Simulation summary

We ran r2SCAN on tetragonal YLuBiO$_2$ (space group I4mm, #107) and found that its N(E) within ~0.2 eV of E$_F$ is 0.114 states/eV per atom.